First-principles data

r2SCAN predicts that Pb2HgS2Se (P1) has a calculated energy band gap of 0.58 eV. PBEsol+DMFT gives HfVI6 (C2/m) (+0.75% biaxial strain in the (0001) plane) a calculated energy band gap of 1.55 eV. HSE06 gives Ag₅H₄F (R-3m, No. 166) a calculated energy band gap of 0.65 eV. LDA gives ZrPt₂S₃Se₃ (Cm, No. 8) a calculated energy band gap of 0.49 eV. LDA predicts that InGa₆P₅As₂ (R3m, No. 160) ([11-20] axis strained uniaxially by -2.25%) (remark: doubtful: the gap is so narrow that the bands may be crossed or inverted) has a calculated energy band gap of 0.12 eV. DD-RSH-CAM gives Zn₄OS₃ (Pmn2₁, No. 31) a calculated energy band gap of 3.66 eV. HSE06 predicts that La₂Zr₂O₅Se₂ (I4/mmm, No. 139) (P = 6 GPa) has a calculated energy band gap of 2.56 eV. GW (G0W0 from HSE06) gives YAgOS (R-3m, No. 166) (using the YAgOSe cell parameters) a calculated energy band gap of 2.12 eV. HSE06 predicts that Hf₂Si (I4/mcm, No. 140) ([110] axis strained uniaxially by -1%) has a calculated energy band gap of 0.00 eV. HSE06 predicts that MgY₂Ag (P4mm, No. 99) has a calculated energy band gap of 0.00 eV. HSE06 gives TiNbNi₂Zn₂ (P-3m1, No. 164) (P = 5 GPa) a calculated energy band gap of 0.00 eV. HISS gives CuGa₂AsS₂ (I-4m2, No. 119) ([100] axis strained uniaxially by +2%) a calculated energy band gap of 1.57 eV. r2SCAN gives Cu3Ag (I4/mmm) (on the lattice of Cu3In) a calculated energy band gap of 0.00 eV. PBEsol predicts that SnGe₂Si₅ (P-42m, No. 111) ([001] axis strained uniaxially by +1%) (remark: doubtful: the gap is so narrow that the bands may be crossed or inverted) has a calculated energy band gap of 0.11 eV. Experiment gives unstrained ZnS (phase not stated) a band gap of 3.6 eV (300 K). HSEsol gives 10H-ZnS (-2.4% biaxial strain in (0001), no Poisson relaxation) a calculated energy band gap of 3.41 eV. r2SCAN+D3(BJ) gives Zr₃S₃Se₂Te (Cm, No. 8) (+0.75% equibiaxial strain in (001)) a calculated energy band gap of 0.32 eV.